Simulation summary

According to PBEsol on HSE06 geometries, an oxygen–germanium divacancy (V(O)–V(Ge)) in tetragonal GeO₂ (charge -1, spin 1/2, about Cs symmetry, nucleus: Ge with 6 O at 1.78 to 1.95 Å, 3.34 Å from the atom with the most spin, mean of 2 alike) has a CQ(⁷³Ge) of 39.1 MHz and an atomic spin population (Voronoi partitioning) of -0.001 electrons.